compound	space group	method	result
BaLa2Te4	Cmcm	DFT-HSE06	calculated direct band gap 1.57 eV; calculated energy gap including spin-orbit interaction 1.08 eV; calculated minimum direct band gap with spin-orbit coupling 1.46 eV
tetragonal Hf$_{2}$Pd$_{2}$Cu$_{2}$InAl	P$\bar{4}$m2, #115	DFT-r2SCAN	spectral reflectance R(λ) at 450 nm 34 %; spectral reflectance R(λ) at 550 nm 42 %; spectral reflectance R(λ) at 633 nm 54 %; spectral reflectance R(λ) at 650 nm 56 %
orthorhombic Na$_{3}$LiH$_{4}$	Cmmm, #65	DFT-r2SCAN	conduction-band effective mass 0.65 m0
orthorhombic La$_{3}$InSb	Fmmm, #69	r²SCAN+rVV10	size of the spin moment per lanthanum atom with spin-orbit interaction included 0.16 Bohr magnetons; spin contribution to the total magnetic moment with SOC 1.12 μB per formula unit